DFT results

* Sn$_{2}$Ge$_{2}$Te$_{5}$Se$_{3}$ (space group P1, #1): HISS (remark: doubtful: it relaxed to a cell whose proportions differ from the given one's by over 8%) electron effective mass 0.17 m₀